[r2SCAN+rVV10] monoclinic CuSn2GaO4 [C2/m], F_O defect (next to 1 Ga and 3 Sn), 1 in 16: substitution energy E_sub = 0.24 eV
[r2SCAN+D3(BJ)] trigonal TaWSSe3 [P3m1], Ga_W defect (next to 6 Se), 1 in 6: near-Fermi-level density of states (DOS, window half-width ≈ 0.4 eV) = 0.481 states/eV per atom
[hybrid DFT (HSE06)] tetragonal TiTaSb (100) [I4/mmm], 8.0 Å film: near-Fermi-level density of states (DOS, window half-width ≈ 0.2 eV) = 0.479 states/eV per atom
[BEEF-vdW] monoclinic Al2Si2SO5 [Cm]: mh* (harmonic average over directions) = 2.137 m_0, AlSiO3–AlSiS3 mixing energy (P-31m endmembers as reference) = 70.59 meV/atom
[DFT (r2SCAN)] tetragonal ScCu4ZnAl2 [P4/mmm]: length of lattice vector a = 4.169 angstrom, cell length c = 6.362 angstrom
[r2SCAN+rVV10] orthorhombic PbCN2 [Pnma], sheet, 2 layers: EA = 2.48 eV
[DFT (r2SCAN)] trigonal Co2BiO6 (11-20) [P-31m], 9.7 Å film: workfunction = 6.38 eV
[HSE12s] La3Ag2Al4, (001) film, about 8 Å thick (on the ordered crystal's own axes), with In for the outermost Al: near-Fermi-level density of states (DOS, window half-width ≈ 0.2 eV) = 0.470 states/eV per atom
[DFT (PBEsol)] MoPd2 [Cmcm]: heat of formation = -0.14 eV/atom
[rev-vdW-DF2] trigonal ZrTi2Te6 [P-31m], Mo_Ti defect, 1 in 6: near-Fermi-level density of states (DOS, window half-width ≈ 0.4 eV) = 0.557 states/eV per atom
[PET-OMAD-S (machine-learned potential)] tetragonal PdSe [P4_2/m], Be_Pd defect (site 1 of 3), 1 in 16: substitution energy E_sub = 0.08 eV
[r2SCAN+SOC] monoclinic ZrWMoN2 [Cc]: near-Fermi-level density of states (DOS, window half-width ≈ 0.2 eV) = 0.389 states/eV per atom
[hybrid DFT (HSE06)] γ-Ti3O5 [C2/c], B_O defect (site 1 of 3), 1 in 20 (remark: doubtful: the cell isn't fully relaxed): near-Fermi-level density of states (DOS, window half-width ≈ 0.4 eV) = 0.144 states/eV per atom
[PET-OMat-S (machine-learned potential)] Ca4HfNb3N8 [R-3m], neutral C interstitial, 32-atom cell, from the pure elements: formation energy E_f = 3.91 eV
[DFT (PBEsol)] cubic CuSnSb [F-43m], Cd_Cu defect, 1 in 8 (remark: doubtful): substitution energy E_sub = 0.52 eV
[DFT (PBEsol)] Ag3Cu2 [P4/mmm], Cd substituting for Ag (next to 12 Ag), 1 in 24: substitution energy E_sub = -0.27 eV
[DFT (r2SCAN)] Ba2HfS2Se2 [I4/mmm], (100) surface, 9.8 Å film: EA = 3.10 eV
[DFT (r2SCAN)] SrBiF5 [C2/c], (010) surface, 8.0 Å film: theoretical smallest direct gap = 5.102 eV
[MACE-MPA-0 (machine-learned potential)] tetragonal Rb4AlIn5 [I4mm]: mean atomic volume = 38.6 Å^3/atom
[DFT-LDA] monoclinic W2S3Se [Cm], sheet, 1 layer (remark: doubtful): ionization energy = 5.98 eV
[r2SCAN+rVV10] orthorhombic AgCo2NiF8 [Cmmm] (remark: not the ground state): maximum spin magnetic moment on a single atom = 2.861 μ_B
[DFT (r2SCAN)] tetragonal In7As5Sb2 [I-4m2], As_Sb^{0} defect, 28-atom cell, from the pure elements: formation energy E_f = -0.36 eV
[r2SCAN+rVV10] orthorhombic HfNiGe (010) [Pnma], 3.8 Å film: surface energy γ = 2.25 J/m²
[hybrid DFT (HSE06)] orthorhombic Ag2CdSiSe2Te2 (110) [Fmm2], 9.1 Å film: surface energy γ = 0.35 J/m²